Relaxed structures from a DFT study of an O vacancy near the interface of HfO2/SiO2 on Si(001)

They can include metastable forms and reference structures, such as a clean host or a free molecule. Learned potentials proposed many of the starting structures, and made any amorphous part.

A periodic cell (H4Hf33O129Si122, charge -1, net moment 1 μB), relaxed in HSE06:
288
Lattice="10.8885 0 0 0 10.8885 0 1.0762 -0.3654 37.9438" pbc="T T T"
O 2.856 2.713 0.138
O 8.328 8.097 0.198
Si 4.034 3.835 0.305
Si 9.466 9.254 0.28
Si 1.601 1.716 0.434
Si 2.014 7.05 0.39
Si 4.111 9.381 0.448
Si 7.209 6.965 0.517
Si 7.511 1.787 0.597
Si 9.175 3.56 0.639
Si 2.831 0.044 1.636
Si 0.248 8.139 1.557
Si 8.487 0.004 1.728
Si 5.673 2.77 1.673
Si 3.031 5.452 1.726
Si 8.309 5.376 1.817
Si 5.641 8.184 1.762
Si 0.108 2.749 1.864
Si 4.272 1.372 2.996
Si 9.79 6.786 3.01
Si 1.53 9.524 3.014
Si 1.564 4.149 3.08
Si 4.346 6.791 3.14
Si 7.04 9.562 3.065
Si 9.789 1.28 3.204
Si 6.923 4.098 3.174
Si 5.634 0.02 4.39
Si 2.93 2.735 4.383
Si 8.352 2.697 4.433
Si 0.218 5.482 4.445
Si 2.916 8.182 4.385
Si 8.412 8.157 4.376
Si 5.645 5.461 4.545
Si 0.261 10.827 4.503
Si 1.611 1.367 5.793
Si 6.987 1.359 5.782
Si 4.252 4.074 5.809
Si 9.733 4.082 5.771
Si 1.573 6.841 5.782
Si 7.063 6.831 5.809
Si 4.286 9.535 5.764
Si 9.74 9.488 5.802
Si 8.366 -0.007 7.1
Si 0.215 2.724 7.119
Si 5.642 2.723 7.128
Si 2.913 5.469 7.124
Si 5.664 8.187 7.126
Si 2.957 0.012 7.15
Si 8.398 5.442 7.152
Si 0.212 8.152 7.155
Si 4.318 1.375 8.513
Si 9.718 1.359 8.461
Si 1.562 4.113 8.476
Si 7.002 4.077 8.484
Si 4.295 6.808 8.478
Si 9.748 6.802 8.525
Si 1.576 9.524 8.488
Si 7.031 9.544 8.488
Si 5.699 0.02 9.845
Si 11.059 -0.023 9.799
Si 8.352 2.705 9.825
Si 2.956 2.784 9.806
Si 5.65 5.443 9.831
Si 2.958 8.179 9.833
Si 8.371 8.176 9.847
Si 11.103 5.439 9.861
Si 1.565 1.378 11.041
Si 4.318 4.104 11.241
Si 9.687 4.082 11.168
Si 1.591 6.82 11.191
Si 6.991 6.815 11.187
Si 4.361 9.53 11.176
Si 9.708 9.537 11.234
Si 7.032 1.357 11.259
Si 2.972 0.088 12.359
Si 11.064 2.652 12.391
Si 8.343 5.465 12.527
Si 11.112 8.176 12.539
Si 5.678 2.731 12.615
Si 2.972 5.516 12.57
Si 5.686 8.175 12.595
Si 8.336 -0.041 12.658
Si 1.531 4.041 13.667
Si 1.674 9.61 13.706
Si 4.279 1.317 13.888
Si 9.788 1.326 13.891
Si 9.73 6.818 13.888
Si 7.018 4.128 13.977
Si 4.26 6.92 14.018
Si 7.009 9.476 14.112
Si 2.623 2.52 15.022
Si 10.93 5.18 15.017
Si 0.566 0.192 15.117
Si 8.726 2.977 15.137
Si 3.289 8.783 15.172
Si 5.099 10.401 15.181
Si 5.867 5.767 15.272
Si 8.245 7.848 15.421
O 1.571 1.397 15.573
O 9.838 4.089 15.639
O 7.066 6.769 15.744
H 0.819 5.801 16.114
O 3.044 3.329 16.376
O 8.163 2.22 16.48
O 11.214 10.266 16.532
H 5.375 -0.064 16.585
O 5.153 5.385 16.694
O 2.511 8.676 16.657
O 8.916 8.104 16.919
Si 1.302 9.382 17.491
Si 2.583 3.399 17.917
O 6.463 3.522 17.936
Si 7.869 2.724 17.978
O 10.043 5.944 17.993
O 1.067 4.004 18.063
Si 5.315 4.644 18.101
Si 9.801 7.537 18.157
O 11.239 8.272 18.19
O 9.219 3.503 18.47
O 2.657 1.927 18.558
O 3.82 4.224 18.601
Si 10.5 4.516 18.619
O 1.969 10.278 18.671
O 7.517 1.493 18.943
O 5.936 5.569 19.286
Si 2.056 0.778 19.495
O 9.038 7.793 19.605
O 11.437 1.273 19.877
O 6.661 10.098 19.973
Si 7.535 0.566 20.245
O 10.708 4.736 20.201
O 9.119 0.259 20.492
Si 6.368 5.196 20.799
O 2.915 0.619 20.854
Si 10.395 1.043 21.058
O 7.809 4.552 21.109
Si 9.197 8.007 21.203
Hf 5.991 8.811 21.281
O 5.264 4.179 21.446
O 6.351 6.671 21.5
O 7.05 1.241 21.623
O 10.344 8.961 21.646
O 3.244 5.791 21.682
Hf 9.716 4.488 21.814
O 10.04 2.43 21.902
O 4.154 8.255 21.918
O 9.305 6.587 22.037
O 7.84 8.565 22.017
O 2.833 3.184 22.184
Si 3.876 4.398 22.204
O 1.557 7.732 22.168
O 11.068 0.303 22.336
Si 3.014 7.214 22.394
O 5.427 10.266 22.575
Hf 3.114 1.062 22.764
Hf 0.694 9.256 23.147
O 11.271 4.843 23.161
Hf 7.573 6.642 23.302
O 2.594 9.988 23.29
Hf 6.57 0.87 23.511
O 4.875 1.948 23.566
O 1.582 1.853 23.735
O 6.469 5.031 23.843
Hf 10.434 1.572 23.945
O 3.835 4.63 23.86
O 8.85 4.885 23.947
O 8.4 1.999 24
O 3.345 7.231 24.066
O 5.886 7.618 24.073
Hf 4.445 9.216 24.131
Hf 1.834 3.86 24.186
O 11.454 7.84 24.678
O 10.639 10.642 24.734
Hf 10.408 6.046 24.755
O 8.73 7.458 24.752
O 6.214 10.179 24.894
Hf 7.495 3.622 25.02
Hf 5.042 5.934 25.009
O 3.708 0.352 25.084
O 10.994 3.093 25.261
O 6.565 1.699 25.52
O 1.357 5.503 25.493
Hf 4.525 2.208 25.703
O 2.708 3.036 25.898
O 5.583 4.026 25.929
Hf 2.154 7.337 26.035
O 3.694 8.801 26.035
O 6.711 6.297 26.385
O 3.755 6.046 26.524
O 8.608 9.831 26.514
O 9.715 6.01 26.629
Hf 8.271 7.648 26.741
Hf 6.817 -0.196 26.754
Hf 10.529 10.482 26.793
O 1.456 0.802 26.857
O 7.98 3.764 26.915
O 1.248 9.134 26.89
Hf 3.012 10.491 26.93
O 9.934 1.5 27.057
Hf 0.935 2.746 27.17
O 4.691 0.924 27.351
O 6.509 8.859 27.555
Hf 6.545 4.945 27.92
O 1.989 6.956 28.099
O 9.882 7.912 28.066
O 7.26 1.178 28.184
O 10.379 3.944 28.201
O 2.25 3.811 28.328
Hf 8.877 2.53 28.404
O 4.923 3.711 28.481
Hf 3.399 5.486 28.515
Hf 9.878 5.867 28.729
O 5.269 6.405 28.86
O 2.751 9.757 28.889
O 10.598 10.336 28.867
Hf 11.677 8.505 28.988
Hf 5.596 1.915 29.21
O 0.917 1.885 29.353
O 7.3 3.489 29.431
Hf 5.796 8.351 29.392
O 5.419 10.5 29.646
O 3.732 1.527 29.9
O 11.013 6.944 30.111
Hf 2.351 2.983 30.209
O 9.269 1.881 30.279
O 2.917 5.11 30.39
O 7.4 8.189 30.383
Hf 3.626 10.382 30.525
Hf 10.886 0.491 30.586
O 9.519 4.655 30.766
O 4.429 8.493 30.885
O 11.757 9.357 30.883
O 5.845 2.512 31.253
Hf 7.922 3.251 31.427
O 1.934 0.851 31.599
O 1.053 3.698 31.654
Si 10.572 4.502 31.971
Si 7.714 8.398 31.956
O 3.494 3.383 32.079
O 7.067 4.927 32.112
O 2.397 7.214 32.249
O 9.164 7.831 32.227
Hf 11.151 7.862 32.153
O 9.875 0.101 32.276
O 7.47 9.946 32.32
Si 4.819 2.597 32.524
Hf 2.51 5.189 32.475
O 7.806 1.699 32.63
O 11.24 5.813 32.619
O 3.2 9.839 32.683
O 6.499 7.592 32.766
Si 8.408 0.245 32.935
O 4.243 1.108 32.858
Si 2.73 0.472 32.99
O 4.728 5.955 32.959
Hf 4.053 7.955 32.961
O 9.774 3.591 33.085
Si 6.375 5.944 33.122
O 5.423 3.294 33.862
O 11.175 8.711 33.94
O 1.917 0.777 34.311
O 2.444 5.222 34.427
O 7.181 5.85 34.53
O 8.259 0.063 34.553
Si 9.987 3.43 34.752
O 3.414 7.633 34.81
O 11.511 2.872 35.087
O 3.484 2.513 35.33
O 8.793 2.493 35.252
O 9.622 4.901 35.295
O 9.26 7.452 35.256
Si 5.108 2.776 35.397
Si 10.749 8.136 35.381
O 6.202 1.556 35.519
Si 1.954 1.935 35.462
Si 8.48 6.056 35.503
Si 2.449 6.471 35.454
Si 7.814 1.234 35.579
O 11.828 6.987 35.724
O 5.434 3.777 36.634
O 10.802 9.21 36.62
O 1.872 1.24 36.916
O 2.877 5.911 36.911
O 7.862 5.99 36.995
O 8.156 0.791 37.076
H 10.711 3.604 37.238
H 5.834 9.589 37.179
O 4.105 7.888 37.9

A periodic cell (H8Hf66O259Si244, charge +2), relaxed in HSE06:
577
Lattice="10.8885 10.8885 0 -10.8885 10.8885 0 1.0762 -0.3654 37.9438" pbc="T T T"
O 2.869 13.615 0.145
O -2.555 8.1 0.181
O -8.028 13.611 0.155
O -2.548 19 0.228
Si -1.425 9.265 0.267
Si -6.858 14.739 0.322
Si 4.046 14.737 0.303
Si -1.405 20.151 0.311
Si 1.614 1.713 0.447
Si 2.006 7.052 0.422
Si -6.757 9.408 0.436
Si 4.114 9.376 0.432
Si 1.613 12.618 0.44
Si 2.045 17.955 0.367
Si -3.685 6.975 0.487
Si -3.663 17.862 0.537
Si -1.706 3.561 0.63
Si -3.38 12.673 0.577
Si 7.51 12.672 0.613
Si -1.705 14.452 0.62
Si 0.244 8.158 1.561
Si -8.037 10.943 1.643
Si 2.845 10.938 1.625
Si 0.273 19.025 1.556
Si 3.033 5.458 1.749
Si -5.238 8.197 1.749
Si -2.4 10.902 1.719
Si 8.496 10.9 1.745
Si -5.206 13.666 1.668
Si 5.68 13.669 1.679
Si 3.042 16.354 1.718
Si -2.574 5.387 1.79
Si 5.645 8.194 1.761
Si -2.555 16.266 1.817
Si 0.113 2.759 1.862
Si 0.112 13.655 1.86
Si -1.101 6.794 2.995
Si -9.341 9.53 3.005
Si 1.538 9.54 3.002
Si -6.602 12.271 2.993
Si 4.28 12.265 2.986
Si -1.078 17.677 3.003
Si 1.564 4.154 3.082
Si -6.531 6.804 3.125
Si 4.356 6.802 3.139
Si -3.843 9.571 3.052
Si 7.043 9.569 3.062
Si 1.57 15.054 3.066
Si -1.089 1.295 3.204
Si -3.952 4.115 3.159
Si -1.093 12.18 3.19
Si -3.951 14.993 3.162
Si -2.528 2.714 4.433
Si 0.216 5.492 4.439
Si -7.959 8.191 4.385
Si -2.474 8.166 4.37
Si 2.921 8.195 4.384
Si -5.244 10.917 4.387
Si 5.641 10.919 4.388
Si -7.95 13.629 4.384
Si -2.527 13.595 4.434
Si 2.937 13.633 4.372
Si 0.231 16.378 4.446
Si -2.466 19.05 4.37
Si -5.232 5.472 4.534
Si -10.614 10.834 4.495
Si 0.268 10.842 4.494
Si -5.229 16.354 4.538
Si -1.148 4.095 5.768
Si 4.263 4.084 5.799
Si -3.822 6.839 5.8
Si 1.576 6.849 5.77
Si -6.59 9.545 5.757
Si -1.14 9.501 5.787
Si 4.295 9.547 5.756
Si -9.269 12.259 5.786
Si -3.893 12.255 5.775
Si 1.616 12.267 5.78
Si 6.994 12.259 5.772
Si -1.143 14.98 5.766
Si 4.263 14.974 5.792
Si -3.815 17.724 5.799
Si 1.586 17.738 5.775
Si -1.137 20.388 5.788
Si 0.224 2.731 7.12
Si 2.922 5.479 7.121
Si -5.216 8.195 7.13
Si 5.675 8.195 7.124
Si -2.511 10.891 7.101
Si 2.963 10.913 7.148
Si 8.379 10.893 7.097
Si -5.24 13.619 7.13
Si 0.226 13.622 7.122
Si 5.648 13.623 7.126
Si 2.927 16.368 7.124
Si -2.487 5.453 7.155
Si 0.218 8.163 7.153
Si -7.924 10.906 7.153
Si -2.48 16.339 7.155
Si 0.223 19.052 7.154
Si -1.162 1.368 8.461
Si -3.883 4.088 8.482
Si 1.573 4.121 8.467
Si -6.581 6.816 8.482
Si -1.134 6.813 8.519
Si 4.307 6.816 8.474
Si -9.304 9.532 8.489
Si 1.584 9.535 8.481
Si -3.848 9.554 8.482
Si 7.045 9.553 8.478
Si -6.562 12.267 8.51
Si -1.16 12.257 8.46
Si 4.328 12.272 8.506
Si -3.878 14.975 8.48
Si 1.575 15.013 8.469
Si -1.128 17.702 8.52
Si 2.964 2.791 9.81
Si -5.227 5.453 9.848
Si 5.662 5.454 9.841
Si -7.923 8.187 9.849
Si 2.966 8.189 9.838
Si 0.181 10.873 9.806
Si 5.714 10.916 9.843
Si 11.067 10.874 9.81
Si -2.531 13.604 9.835
Si 8.353 13.604 9.835
Si 2.969 13.685 9.809
Si 0.224 5.448 9.859
Si -2.512 8.186 9.854
Si 8.383 8.187 9.854
Si -5.179 10.913 9.851
Si 0.229 16.341 9.864
Si 1.572 1.39 11.042
Si 1.578 12.278 11.032
Si -1.198 4.102 11.162
Si 4.327 4.11 11.239
Si -3.888 6.831 11.197
Si 1.596 6.827 11.19
Si 7.006 6.827 11.191
Si -6.512 9.536 11.184
Si -1.174 9.544 11.236
Si 4.382 9.536 11.169
Si 9.715 9.546 11.246
Si -1.191 14.992 11.162
Si 4.326 15 11.25
Si 1.598 17.715 11.205
Si -3.851 12.252 11.263
Si 7.037 12.25 11.265
Si 2.999 10.992 12.347
Si 0.169 2.664 12.387
Si -7.897 10.994 12.362
Si 0.184 13.555 12.379
Si -2.529 5.489 12.546
Si 0.226 8.179 12.544
Si -2.524 16.378 12.546
Si 2.976 5.518 12.568
Si -5.189 8.179 12.626
Si 5.706 8.182 12.611
Si -5.199 13.63 12.626
Si 5.685 13.622 12.631
Si 2.979 16.407 12.589
Si 0.231 19.073 12.558
Si -2.55 10.853 12.667
Si 8.337 10.855 12.678
Si 1.52 4.056 13.65
Si -9.196 9.623 13.691
Si 1.695 9.618 13.661
Si 1.532 14.93 13.665
Si -1.146 6.84 13.923
Si -6.599 12.223 13.9
Si -1.089 12.227 13.865
Si 4.287 12.206 13.901
Si 9.79 12.229 13.89
Si -1.144 17.727 13.927
Si -3.859 4.14 13.971
Si -6.618 6.911 14.043
Si 4.277 6.905 14.009
Si -3.85 15.025 13.973
Si -3.868 9.492 14.136
Si 7.016 9.486 14.141
Si 2.612 2.541 15.005
Si 0.053 5.187 15.035
Si 2.613 13.402 15.022
Si 0.059 16.071 15.032
Si 0.577 0.205 15.095
Si -2.161 2.995 15.141
Si 3.286 8.758 15.131
Si 0.573 11.078 15.066
Si -2.144 13.87 15.131
Si -7.582 8.793 15.159
Si -5.777 10.422 15.196
Si 5.092 10.396 15.199
Si -5.005 5.751 15.299
Si 5.889 5.762 15.279
Si -2.644 7.86 15.468
Si 8.251 7.861 15.477
O 1.572 1.411 15.575
O -1.04 4.094 15.646
O 1.567 12.271 15.587
O -1.033 14.976 15.644
O -3.819 6.773 15.748
O 7.073 6.775 15.762
H 0.838 5.793 16.134
H 0.847 16.684 16.123
O 3.013 3.428 16.316
O 3.044 14.266 16.337
O 0.261 10.178 16.411
O -2.721 13.1 16.457
O 8.123 13.145 16.471
O 0.3 21.121 16.47
O 2.457 8.58 16.573
O -8.366 8.682 16.629
H -5.514 10.839 16.604
H 5.35 10.812 16.609
O 5.197 5.342 16.697
O 5.235 16.207 16.733
O -2.019 8.089 16.992
O -2.004 18.994 16.999
Si 1.249 9.315 17.375
Si 1.289 20.255 17.433
Si 2.582 3.432 17.865
Si 2.59 14.313 17.88
O -0.862 5.921 18.013
Si -2.995 13.579 17.966
Si 7.893 13.578 18.001
O -4.427 14.336 17.974
O 1.078 14.918 18.044
O -0.858 16.818 17.976
O 1.079 4.033 18.089
O 6.471 14.344 18.092
Si -5.555 15.482 18.1
O 0.386 19.119 18.138
Si -1.097 7.508 18.195
O 0.338 8.241 18.163
Si 5.346 15.502 18.162
Si -1.054 18.407 18.182
O -8.23 12.804 18.386
O -1.663 14.385 18.449
O -1.65 3.479 18.474
O 1.924 10.275 18.478
O 2.624 12.815 18.45
O 3.828 4.204 18.588
Si -0.389 4.501 18.636
O -9.001 10.299 18.607
O 3.829 15.093 18.608
Si -0.385 15.396 18.592
O -3.248 12.331 18.933
O 7.683 12.285 18.919
O 5.945 5.518 19.295
O -4.951 5.574 19.344
Si 1.997 11.636 19.315
Si -8.828 11.699 19.364
O -1.772 7.741 19.692
O -1.674 18.646 19.702
O 0.5 12.14 19.761
O 0.612 1.404 19.858
O -4.116 10.021 19.852
O 6.853 10.032 19.958
O -0.225 4.698 20.231
Si -3.304 11.378 20.21
Si 7.703 11.394 20.243
O -0.195 15.601 20.18
O 9.287 11.09 20.549
O -1.742 11.073 20.588
O 2.857 11.38 20.641
O -7.894 11.517 20.664
O -6.792 8.152 20.845
Si -4.57 16.01 20.814
Si -4.606 5.174 20.875
Si -0.441 11.89 21.021
Si -0.35 1.043 21.079
Hf -4.937 8.732 21.064
O -3.149 4.557 21.201
Hf 6.09 8.7 21.161
O -3.111 15.426 21.158
Si -1.68 7.951 21.293
Si -1.58 18.831 21.305
O -5.678 14.976 21.434
O 5.152 15.02 21.423
O 3.092 16.662 21.407
O 6.253 6.574 21.543
O -3.915 12.033 21.553
O 7.198 12.127 21.584
O 3.257 5.799 21.66
O -4.685 6.611 21.657
Hf -1.231 4.429 21.824
O -0.621 8.971 21.828
Hf -1.185 15.303 21.774
O 4.212 8.286 21.919
O -0.837 13.249 21.887
Si 3.162 18.219 21.867
O -0.6 19.881 21.922
O -0.832 2.351 22.003
O -3.099 8.405 22.008
O 7.863 8.353 21.986
O 2.629 14.087 22.034
Si 3.683 15.293 21.999
O 1.715 18.849 21.986
O 2.731 3.205 22.138
O 1.622 7.821 22.101
O -1.456 17.406 22.145
Si 3.823 4.376 22.178
O -1.51 6.542 22.161
O 0.549 0.346 22.261
Si 3.054 7.233 22.349
O 0.402 11.212 22.257
O -5.428 9.966 22.531
Hf 2.85 11.961 22.504
O 5.851 9.987 22.604
Hf -7.971 11.963 22.558
O 4.67 12.377 22.923
O 0.33 15.673 23.11
O 0.354 4.742 23.157
Hf 0.765 9.29 23.15
Hf 0.877 20.179 23.164
Hf -3.335 17.439 23.283
Hf -3.354 6.66 23.364
O 2.716 10.045 23.373
O -8.078 10.117 23.43
Hf -4.348 11.689 23.444
Hf 6.453 11.817 23.38
O 3.802 18.271 23.421
O -6.245 12.532 23.594
O 3.691 15.548 23.669
O 3.82 4.559 23.845
O 1.514 12.766 23.802
O -4.469 15.836 23.846
O 1.606 1.853 23.87
O -2.085 4.871 23.944
O -4.514 5.074 23.873
Hf -0.494 12.457 23.942
O -2.544 12.865 23.945
O -2.08 15.715 23.943
Hf -0.454 1.594 24.036
O 3.361 7.206 24.017
Hf 4.561 9.153 24.004
O 5.899 7.551 24.134
Hf 1.782 14.724 24.139
Hf 1.84 3.839 24.227
O 8.358 12.855 24.204
Hf -6.242 9.226 24.281
Hf -0.431 6.037 24.619
O -4.891 7.551 24.564
O 0.58 7.858 24.62
Hf -0.524 16.947 24.608
O 0.58 18.755 24.615
O -4.262 10.126 24.74
O -0.313 10.634 24.744
O -2.135 7.346 24.846
O 10.692 10.654 24.751
Hf 4.773 16.84 24.813
O -2.215 18.275 24.755
Hf 5.025 5.885 25.025
O 6.063 10.387 24.99
O 6.002 13.134 25.019
Hf -3.419 14.47 25.017
Hf 7.437 14.571 24.998
O 0.102 3.078 25.338
O 0.011 13.966 25.26
O 1.417 5.545 25.374
O 3.554 11.667 25.426
O -4.405 12.592 25.431
O 1.307 16.396 25.356
O -6.487 10.86 25.573
Hf -6.41 13.071 25.738
O -7.53 8.638 25.828
Hf 2.164 7.388 25.947
O 3.659 8.889 25.9
O 2.651 14.126 25.928
O 2.69 3.064 26.01
O -5.369 14.855 25.977
O 5.646 15.448 26.14
Hf 1.89 18.174 26.147
Hf 4.429 13.245 26.232
O 6.694 6.224 26.345
O 8.61 9.692 26.506
O 3.593 17.028 26.47
O -0.891 5.99 26.603
O 3.765 6.159 26.559
O -1.004 16.971 26.57
Hf -4.385 10.771 26.701
Hf 8.335 7.516 26.781
O -2.404 9.673 26.823
Hf 10.515 10.387 26.806
Hf -0.443 10.497 26.828
Hf 6.758 10.479 26.837
O 1.641 0.683 26.863
O -2.957 3.765 26.92
Hf -2.247 7.609 26.854
O 1.21 9.127 26.894
Hf 2.998 10.505 26.908
O -2.927 14.643 26.911
O 1.373 11.678 27.001
O -1.017 12.378 27.043
O -0.876 1.416 27.073
Hf -7.78 10.259 27.094
Hf 0.856 13.617 27.135
O 1.229 19.965 27.06
Hf 0.977 2.601 27.222
O 4.842 11.517 27.491
O -6.198 12.073 27.51
O 6.516 8.728 27.653
O -5.388 9.288 27.662
O -3.714 6.678 27.773
Hf -4.363 15.815 27.929
O 1.765 6.806 27.964
Hf 6.423 15.621 27.998
O 7.312 11.975 28.078
O -3.652 12.077 28.088
O 1.65 17.619 28.142
O -0.965 18.837 28.112
O -0.555 3.844 28.151
O -0.826 7.722 28.24
O 4.991 14.077 28.157
O -0.498 14.812 28.198
O 2.307 14.473 28.346
O 1.897 4.108 28.401
Hf -2.075 13.387 28.413
Hf 8.876 13.368 28.373
Hf 3.128 16.282 28.448
O 4.785 3.886 28.53
Hf 3.499 5.475 28.547
Hf 0.045 5.749 28.491
O -2.813 17.022 28.531
Hf -0.875 16.761 28.786
O 5.27 6.458 28.898
O 2.811 9.627 28.897
O -0.322 10.28 28.904
O 10.605 10.365 28.901
O 5.011 16.935 28.918
Hf 0.893 8.594 29.043
O -8.098 9.725 29.034
Hf 0.732 19.447 29.117
Hf -5.159 7.986 29.178
Hf 5.664 12.489 29.322
Hf -5.284 12.808 29.292
O 0.945 1.903 29.355
O 7.285 14.344 29.418
O -3.631 14.378 29.422
Hf 5.815 8.316 29.533
O 0.827 12.749 29.466
O 5.465 10.445 29.831
O 3.721 12.3 29.898
O -7.223 12.528 29.899
O -5.307 10.938 30.027
O 0.473 6.894 30.154
O -3.542 8.203 30.185
O 9.229 12.719 30.243
O 0.108 17.85 30.215
Hf 2.328 3.063 30.254
O -1.706 12.735 30.282
Hf 2.322 13.751 30.291
O 2.767 15.91 30.334
O 2.932 5.161 30.415
O 7.434 8.155 30.487
Hf 3.551 10.31 30.599
Hf -7.086 10.494 30.59
Hf -0.07 11.369 30.637
Hf 10.904 11.396 30.646
O -6.332 8.492 30.727
O -1.331 4.558 30.836
O -1.306 15.51 30.765
O 0.953 9.408 30.925
O 4.399 8.455 30.961
O 0.732 20.272 30.986
O 5.86 13.336 31.255
O -5.065 13.573 31.3
Hf 7.974 14.127 31.43
Hf -2.986 14.162 31.462
O 1.936 0.848 31.628
O 1.951 11.751 31.641
O 1.066 3.713 31.727
Si -3.167 8.413 31.753
O 1.073 14.526 31.761
O -3.824 4.903 32.043
O -1.681 7.889 31.978
O 3.554 14.283 32.046
Si -0.295 15.358 32.01
O 3.461 3.421 32.125
Si -0.32 4.487 32.061
Si 7.735 8.409 32.055
O -3.769 15.884 32.135
Hf 0.293 7.853 32.164
O -3.4 9.938 32.209
O 2.436 18.094 32.185
Hf 0.252 18.734 32.241
O 7.522 9.974 32.347
O -1.033 11.032 32.343
O 9.905 11.086 32.346
O 2.411 7.237 32.35
O -1.721 18.704 32.36
Hf 2.506 5.22 32.532
Si 4.854 13.479 32.54
Hf 2.531 16.064 32.471
O -4.325 7.57 32.62
O -7.591 9.853 32.637
O -3.137 12.59 32.626
Si -6.084 13.551 32.561
O 0.38 16.674 32.648
O 0.331 5.824 32.682
O 3.206 9.847 32.736
O 7.811 12.616 32.674
O -6.637 12.033 32.83
O 6.495 7.636 32.861
Hf -6.789 7.94 32.882
Si -2.54 11.127 32.922
O 4.249 12.011 32.912
O 4.767 16.848 32.899
O 4.749 5.971 33.009
Si 8.429 11.171 32.988
Si -8.134 11.359 32.999
Si 2.744 11.373 33.041
Si -4.47 5.95 33.051
Hf 4.076 7.961 33.069
O -1.148 14.474 33.101
O -1.098 3.564 33.169
Si 6.397 5.968 33.17
O 0.262 8.721 33.93
O -5.48 14.226 33.905
O 5.439 14.196 33.871
O 0.324 19.629 33.992
O 1.96 0.739 34.336
O 1.915 11.663 34.35
O 2.491 16.124 34.41
O 2.445 5.225 34.474
O -3.67 5.858 34.461
O -2.742 10.923 34.531
O 8.259 10.965 34.596
O -3.685 16.748 34.572
O 3.471 18.529 34.733
Si -0.897 3.415 34.828
Si -0.913 14.296 34.768
O 3.427 7.63 34.896
O 0.627 2.836 35.132
O 0.62 13.764 35.092
O -1.63 7.456 35.225
O -2.096 13.336 35.245
O -1.26 4.9 35.342
O 3.48 13.426 35.336
O 8.787 13.384 35.336
O -1.266 15.763 35.324
O -1.572 18.322 35.299
O 3.476 2.516 35.352
Si -0.151 8.149 35.377
Si -5.795 13.687 35.431
Si 5.107 13.679 35.406
Si 2.514 17.382 35.429
Si -0.096 19.03 35.425
Si 1.963 1.906 35.487
Si -2.407 6.061 35.485
Si 2.435 6.47 35.506
O -4.71 12.465 35.549
O 6.189 12.45 35.54
Si 1.954 12.84 35.481
Si -2.38 16.94 35.536
Si -3.109 12.103 35.577
Si 7.798 12.125 35.624
O 0.93 7.007 35.733
O 1.01 17.895 35.73
O -0.099 9.23 36.609
O 5.441 14.685 36.637
O -5.467 14.698 36.659
O -0.053 20.104 36.658
O 1.891 1.202 36.935
O 1.875 12.146 36.932
O 2.958 16.822 36.879
O 2.833 5.896 36.961
O -3.059 6.025 36.964
O -3.007 16.881 37.023
O -2.744 11.656 37.07
O 8.12 11.654 37.117
H -0.156 3.604 37.236
H -5.033 9.621 37.172
H 5.827 9.57 37.153
H -0.157 14.51 37.23
O -6.772 7.924 37.892
O 4.104 7.876 37.913
